Computed values

crystal & symmetry & case & theory & theoretical energy gap [eV] \\
\hline
TiSn$_{2}$O$_{6}$ & P-31m, #162 & P-31m atomic arrangement with 33% mixed pairs & MN15 & 5.63 \\
C$_{9}$H$_{11}$ClN$_{2}$O & P-1, #2 & under 2 GPa pressure & HSE06+D3 & 3.57 \\
C$_{2}$H$_{2}$Cl$_{4}$ & P2$_{1}$/c, #14 & under 0.5 GPa pressure & MN12-SX & 6.70 \\
MnNiAl$_{2}$ & P4/mmm, #123 & - & HSE12 & 0.00 \\